{"formula": "2,2,6,6-tetramethyl-3,5-heptanedione (enol) adsorbed on amorphous SiO2 with 2.1 OSiMe3 and 2.1 OH per nm²", "case": "coverage 0.69 per nm², intact", "xc": "HSE06-D3//r2SCAN+rVV10", "remark": "not checked against measurements; distant slab atoms move, so it may depend on the cell's size; one small patch, and a learned potential made the glass; the surface is metastable, as it has a lower form; at best metastable, as a reacted form is lower in r2SCAN+rVV10", "energy of adsorption, negative when adsorption is favorable [eV]": -0.90}